Computed values

formula	space group	case	functional	remark	result
gas-phase reaction Ta(NtBu)H(NMe2)2 → Ta(NtBu)(NMe2) + HNMe2	-	-	transition-state theory on PBE0-D3(BJ)	not checked against measurements; the saddle lies below the separated products	log10[k∞(200 °C)/s⁻¹] -18.5; log10[k∞(300 °C)/s⁻¹] -12.0; log10[k∞(400 °C)/s⁻¹] -7.5
a regular Ga-O bond near the interface of amorphous SiO2 on β-Ga2O3(010)	-	1.5 Å into the β-Ga2O3 from interface 1, total charge 0, reaction: Ga-O + H2 → Ga-H + H-O	HISS + transition-state theory with a kT/h prefactor	one path at one site in one model; not checked against measurements	base-10 logarithm of the zero-point-corrected forward rate in s⁻¹ at 125 °C -4.3; base-10 logarithm of the zero-point-corrected forward rate in s⁻¹ at 400 °C 3.0; common logarithm of the zero-point-corrected back-reaction rate in s⁻¹ at 125 °C 4.7; common logarithm of the zero-point-corrected back-reaction rate in s⁻¹ at 400 °C 8.3
(010) surface of fluorinated β-Ga2O3, 11.6 F atoms/nm²	-	reaction Ga* + 3 F* + 2 Hhfac(g) → Ga vacancy + GaF(hfac)2(g) + 2 HF(g) at a top Ga atom (originally bonded to 3 F and 2 O), surface unit cell of 1.37 nm²	RPBE//r²SCAN+rVV10	r2SCAN+rVV10 missed its lab check on which materials etch; the surface is metastable, as it has a lower form	ΔE_overall per atom removed 1.83 eV
amorphous Si3N4 with surface densities of 4.3 NH2 and 4.3 NH per nm²	-	reaction [C5H9O2]* + Hf(NMe2)4 → NMe2* + [C5H9O2]Hf(NMe2)3 (Hf(NMe2)4 = tetrakis(dimethylamido)hafnium) at a full inhibitor layer of pivalic acid (bound by tBuCOOH + NH2* → C5H9O2* + NH3; 3.4 per nm²), less one molecule per cell,, 10 Pa gas pressure, 1.16 nm² cell	transition-state theory on ωB97M-V//r²SCAN+rVV10	not checked against measurements; from a constrained structure, not a true saddle; its edge-sharing tetrahedra may be unusually reactive; one patch of a glass that a learned potential made; the slab has a lower form; with estimated vibrations	log10 k_fwd (k_fwd in s⁻¹, adsorbed reactant) at 250 °C -25.3
the gas-phase dissociative ionization e⁻ + RhS → Rh + S⁺ + 2 e⁻	-	-	CCSD(T)//ωB97X-D3(BJ)	not checked against measurements; some of this molecule's thresholds have a large triples correction; a ground state's spin is unsure; an atom's spin-orbit lowering may be too small	thermochemical threshold at 0 K 13.80 eV
monoclinic (P21/c) ZrO2 with Ag on 6.25% of the cation sites and compensating vacancies on 4.69% of the O sites	-	stress-free, one quasi-random Zr30Ag2O61 cell	DFT (PBEsol)	not checked against measurements	shortest pseudocubic lattice parameter 5.138 Å; intermediate edge length of the pseudocubic cell 5.201 Å; length of the longest pseudocubic cell edge 5.316 Å
diffusion of the Sc self-interstitial along the coincidence interface of Al3Sc(111) with O-terminated α-quartz SiO2(0001)	-	coincidence-site match of 3:4 surface cells, θ = 30°, SiO2 strain 1.7%, 1.7%	DFT (PBEsol)	the same calculation in r2SCAN missed its lab check; an idealized interface; metastable, as the host can rebuild around the defect; a path might leave an antisite behind; may depend on the cell's width; a lower structure may exist	migration activation energy Ea,m parallel to [10-1] 2.02 eV; migration activation energy Ea,m parallel to [-12-1] 2.02 eV
Si(110) surface with all other surface sites capped by H	-	reaction CH3* + H* → CH4(g) (recombinative desorption) at two top atoms that surface each other across a trough (Ge-CH3 and Ge-H), surface cell area 1.25 nm²	HSE06-D3(BJ)//r²SCAN+rVV10 with a ωB97M-V cluster correction	r2SCAN+rVV10 missed its lab check on barriers; a state with two lone dangling bonds may have a lower, spin-polarized form	activation barrier from the start of the path 2.78 eV
gas-phase dissociation IrCp(CO)(N2)⁺ → Ir(CO)(N2) + Cp⁺	-	-	ωB97M-V//ωB97X-D3(BJ)	not checked against measurements	ΔE_diss(0 K) 4.76 eV
reaction Ru(Me-amd)(CO)* → Ru(CO)* + Me-amd* on Ru(0001) precovered with 9.8 O per nm²	-	1.02 nm² cell, Me-amd: N,N'-dimethylacetamidinate	optB88-vdW//rev-vdW-DF2	this method puts whole depositions too far uphill	reaction energy relative to isolated adsorbed species, without coadsorbate interactions 0.16 eV
beta-MoSi2	-	Na_i	DD-RSH-CAM	an unsure finite-size correction; the carriers may be the host's own; a lower state may be missing; this method missed its lab check	(0/+) CTL above the VBM 0.13 eV; (0/+) CTL below the CBM 0.23 eV
clean Si0.75Ge0.25(001)-2×1	-	band of the antisymmetric Ge-H stretch of GeH3 bonded to Si (one mode per cell) at the reacting site after the step GeH4(g) → GeH3* + H* (at the two atoms of one dimer (bare Si and bare Si)), 2.4 nm² supercell	r²SCAN+rVV10	not checked against measurements; this method's intensities are noisy on Si and Ge, and weak ones by twofold or more; the product may have lower forms	IR intensity per cell with the field normal to the surface 0.0 km/mol
cubic RuAl(401) surface	Pm-3m	unreconstructed, vicinal to Al-ended (100), lowest-energy edge termination in PBEsol at midway chemical potentials, whose least coordinated atom is Al with 6 neighbours, with 0.5 more Al atoms per period than the crystal and its terraces would have	RPBE on rescaled PBEsol geometries	not checked against measurements	specific surface energy (chemical potentials midway between the pure elements' limits) 1.49 J m-2
unsupported (112) nanosheet comprising 8 cationic layers of t-ZrO2 (P42/nmc)	-	clean surfaces, biaxial strain ε = -3%, indices of the 3.6 × 3.6 × 5.2 Å bulk cell	HSE06 on r²SCAN+rVV10 geometries	not checked against measurements; it may have no barrier to the lower form; only metastable; the k-mesh can miss a band edge	ionisation energy (mean of both faces) 6.67 eV; mean electron affinity of the two faces 2.11 eV; calculated band-gap energy (counting any surface states) 4.56 eV
isolated Cl⁰–Ir⁰ atom pair	-	zero of energy at infinitely separated atoms, lowest electronic state obtained	scalar-relativistic MP2	not checked against measurements; lacks spin-orbit coupling, which matters here	interatomic potential energy U(r) at r = 1.6 Å 2.920 eV; interatomic potential energy U(r) at r = 1.8 Å -1.793 eV; interatomic potential energy U(r) at r = 2 Å -3.198 eV
Lu/Ta co-doped tetragonal HfO2 (P42/nmc) with 3.12% Lu and 3.12% Ta on the cation sites	-	fully relaxed, single Hf30LuTaO64 SQS	r2SCAN meta-GGA	the same calculation in r2SCAN+rVV10 missed its lab check; the tetragonal cell has distorted in this method	relative energy with respect to the ferroelectric Pca2_1 phase 74.1 meV per formula unit
gaseous TaHCl⁻	-	triplet, anion of: chlorohydridotantalum	r²SCAN-D4//ωB97X-D3(BJ)	a ground state's spin is unsure	E_elec(S = 2) − E_elec(S = 1) -0.13 eV
SiMe2(NMe2)2 adsorbed on bare β-Mo2N(001)	-	adsorbed as the whole molecule, 0.69 per square nanometre	r²SCAN+rVV10	this method missed its lab check; the surface is metastable, as it has a lower form	Ead (negative values indicate attraction to the surface) -2.06 eV
short-circuited ZrB2(0001)/HfO2(001)/ZrB2(0001) capacitor with a polar Pca2_1 film and B-terminated electrodes	-	sharp-interface monodomain model, 8 cation planes, ZrB2 (AlB2 prototype) strained to the film's in-plane cell, cubic fluorite reference for P	PBEsol with a finer k-mesh on r²SCAN+rVV10 geometries	the same calculation in HSE06 missed its lab check	n-type Schottky barrier with polarisation pointing away from the interface 2.16 eV; n-type Schottky barrier with polarisation pointing towards the interface 2.84 eV; hole Schottky barrier height with polarization pointing away from the interface 2.33 eV; EF − EV at the interface that the polarisation points towards 1.66 eV
amorphous In-Ga-Zn oxide (In:Ga:Zn = 4:2:3)	-	In atom (bonded to 6 O; 3.53 Å from the defect) at interstitial H (charge +1; as a hydroxyl; nearest metals Zn at 2.4 Å, In at 2.4 Å, In at 2.7 Å, In at 2.8 Å and In at 3.0 Å)	HSE06 on r²SCAN geometries	such values missed their lab check, which had only other elements; a learned potential made the glass	¹¹⁵In NQCC (C_Q) -184 MHz
clean (110) face of SnO2 in the rutile structure	-	surface Sn atom (bonded to 5 O, and to Cl of the adsorbate; 1.3 Å below the adsorbate-free surface's top heavy atom) beside the adsorbed product of the step HfCl4 → HfCl3* + Cl*, surface coverage 0.78 nm⁻²	r²SCAN+rVV10	the product may have lower forms	d_min(Sn–O) 2.06 Å; maximum bond distance r_max(Sn–O) 2.12 Å; Sn–Cl(ads) bond length 2.36 Å
methylated a-SiO2 (SiOCH model) with 2.8 Si-CH3 and 1.4 OH per nm²	-	reaction O-H* + Si2Cl6 → O-Si(SiCl3)Cl2* + HCl, 10 Pa gas pressure, 1.45 nm² cell	transition-state theory on HSE06-D3(BJ)//r²SCAN+rVV10	r2SCAN+rVV10 missed its lab check on sticking probabilities; one patch of a glass that a learned potential made; the slab may have a lower form	Arrhenius activation energy of the reaction from the adsorbed state at 250 °C 0.84 eV; log10 k_fwd (k_fwd in s⁻¹, adsorbed reactant) at 250 °C 2.9; log10 of the rate constant of the reverse reaction in s⁻¹ at 250 °C 0.6; log10 of the reactive uptake coefficient at 250 °C -8.1
bare AlN(10-10)	-	reaction Sc (adatom) + Al (top layer) → Sc (top layer) + Al (adatom) (incorporation of an adatom), surface cell area 1.23 nm²	HSE06-D3(BJ)//r²SCAN+rVV10	not checked against measurements	ΔE_inc (negative if favourable) -0.61 eV
bare Si(100), with buckled dimers (p(2×2))	-	Br atom (bonded to Si of the surface; one of 2 alike) of reacted Br2 (split into 2 × Br (on Si)), coverage 0.85 per nm²	r²SCAN on r²SCAN+rVV10 geometries	other products may be lower	net Bader charge of the bromine atom in the ground state -0.67 e; Bader charge of Br with the core hole (hole charge included) 0.03 e; adsorbate Bader electron gain in the core-hole state (overstates charge transfer) 0.27; CLS_max − CLS_min for Br 3d5/2 over like atoms (initial state) 0.16 eV